{"formula": "the reaction AlH(CH3)2Cl* + NiCl* → Al(CH3)2Cl* + NiHCl* on Al-terminated Ni2Al3(10-11)", "xc": "harmonic transition-state theory on optB88-vdW//rev-vdW-DF2", "remark": "the same calculation in rev-vdW-DF2 missed its lab check on barriers; no saddle was found on the path", "log10 of the forward rate constant in site⁻¹ s⁻¹ at 200 °C and unit coverages": 9.0, "log10 of the forward rate constant in site⁻¹ s⁻¹ at 300 °C and unit coverages": 9.8, "log10 of the forward rate constant in site⁻¹ s⁻¹ at 400 °C and unit coverages": 10.3, "base-10 logarithm of the per-site reverse rate constant in s⁻¹ at 300 °C and unit coverages": 11.3}